Computed values

PET-OMat-S+D3(BJ) (machine-learned potential) gives trigonal WSSe (P3m1) (biaxially strained by +1.5% in the (0001) plane) an energy relative to the unstrained cell of 6.104 meV/atom and a mean in-plane stress, positive in tension of 3.493 GPa.

PBEsol predicts that cubic Pt$_7$Al intermetallic (Fm$\bar{3}$m) (+3% [111] uniaxial strain) has an energy relative to the unstrained cell of 9.488 meV/atom and a uniaxial stress, positive in tension of 7.040 GPa.